First-principles data

Calculations on RuZr2Hf3N6 (space group P3m1) with rSCAN (remark: doubtful: it includes the strain energy of another functional's geometry) yield a formation energy of -1.47 eV per atom. Calculations on RhFe4Cr (space group F-43m) (+0.75% biaxial strain in the (001) plane) with DFT (LDA) (remark: doubtful) yield an energy relative to the unstrained cell of 1.688 meV/atom and a mean in-plane stress, positive in tension of 3.237 GPa. Calculations on HfV4Mo (space group Cmmm) (on the lattice of TiV4Mo) with DFT (r2SCAN) yield a mean distance to the nearest neighbour of 2.519 Å and a mean distance from the Hf site to its 14 nearest neighbours of 2.872 Å. Calculations on V2Ti2SiGe (space group I4mm) with GAM yield a volume of 14.3 Å³ per atom. With revTPSS, we obtain for Pu2C3-type yttrium sesquicarbide (at 4 GPa) a density of states within about 0.4 eV of the Fermi level of 0.339 states/eV per atom. Calculations on C4H4Cl2 (space group P-1) (at 1.5 GPa) with rVV10 yield a volume of 11.7 Å³ per atom. With DFT (r2SCAN), we obtain for GaMo4C2P (space group P-6m2) a formation energy of -0.19 eV per atom. With PBEsol+DMFT, we obtain for Nb2ScO6 (space group P-1) a theoretical band gap of 0.00 eV.